DFT results

Crystal & Symmetry & System & Method & Remark & Work function φ [eV] \\
\hline
tetragonal Ti$_{2}$Rh$_{3}$ & I4/mmm & (001) surface, 7.5-Å-thick slab & r²SCAN & - & 4.35 \\
L12 PuPd$_{3}$ & - & (111) surface, 7.0-Å-thick slab & GGA-PBEsol & - & 4.19 \\
tetragonal Fe$_{2}$Ni$_{3}$Cu & P4/mmm & (110) surface, 7.0-Å-thick slab & r²SCAN & - & 4.64 \\
TiGe & Cmcm & (001) surface, 16.5 Å film & GGA-PBEsol & - & 3.98 \\
tetragonal TiVAl$_{2}$ & P4/mmm & (110) surface, 7.7-Å-thick slab & r2SCAN+rVV10 & - & 4.23 \\
monoclinic ZrTe$_{2}$ (zirconium ditelluride) & C2/m & (100) surface, 9.5-Å-thick slab & HSE & - & 4.66 \\
trigonal SrMgAu$_{2}$Zn$_{2}$ & P$\bar{3}$m1 & (11$\bar{2}$0) surface, 9.0-Å-thick slab & r²SCAN & - & 3.65 \\
ZrNi4P2 & P42/mnm & (001) surface, 8.9 Å film & HSE & - & 4.48 \\
tetragonal Co$_{4}$Ni & I4/m & (110) surface, 7.7-Å-thick slab & vdW-DF-C09 & - & 3.91 \\
tetragonal CaRuSn & P4/nmm & (100) surface, 13.5-Å-thick slab & HSE & - & 3.59 \\
tetragonal BaMn$_{2}$Ge$_{2}$ & I4/mmm & (101) surface, 11.5-Å-thick slab & HSE & doubtful & 4.10 \\
AgCu5 & P4/mmm & (110) surface, 7.5 Å film & BEEF-vdW & - & 4.68 \\
tetragonal Mg$_{2}$Pt$_{4}$Pd$_{2}$B & I4/mmm & (101) surface, 18.6-Å-thick slab & HSE & - & 4.81 \\
TaIrSi & Pnma & (001) surface, 7.3 Å film & DFT-LDA & - & 4.87 \\
NiSi & - & (001) film, about 8 Å thick, with Co for the outermost Ni & GGA-PBEsol & - & 4.57 \\
monoclinic Ni$_{3}$In$_{4}$ & C2/m & (001) surface, 14.7-Å-thick slab & GGA-PBEsol & - & 4.25 \\
MgPd5Ag4 & P4/mmm & (101) surface, 9.3 Å film & r²SCAN & - & 4.45 \\
ThCr2Si2-type BaRu2As2 & I4/mmm & (101) surface, 7.8 Å film & r²SCAN & - & 4.15 \\
monoclinic Zr$_{2}$NiSi$_{2}$ & C2/m & (010) surface, 5.8-Å-thick slab & r²SCAN & - & 4.08 \\
PbSe2 & Pa-3 & (110) surface, 7.6 Å film & HSE & - & 4.96 \\
Ba2LuWO6 & Fm-3m & (110) surface, 8.8 Å film & GGA-PBEsol & - & 3.33 \\
La$_{3}$RhSe$_{2}$ & - & slab model of the (001) surface, ~9 Å thick, indexed on the ordered crystal's axes, outermost Se replaced by S & HSE & - & 2.28 \\
tetragonal ScNbGe & P4/nmm & (001) surface, 14.8-Å-thick slab & r2SCAN+SOC & - & 2.60 \\
Ni2Sn3 & - & (0001) film, about 12 Å thick, with In for the outermost Sn & HSE12s & - & 3.80 \\